Computed values

At the HSE level, NiP8 (No. 12) shows a computed band gap of 0.64 eV.
According to HSE, HgIn2S4 (No. 160) has a computed band gap of 0.00 eV. In the lab, HgIn2S4 (spinel, Fd-3m) shows a band gap of 2.0 eV.
At the HSE level, Rb2TiSe3 (No. 63) shows a computed band gap of 1.67 eV.
At the HSE level, NaTlSe2 (No. 122) shows a computed band gap of 1.50 eV.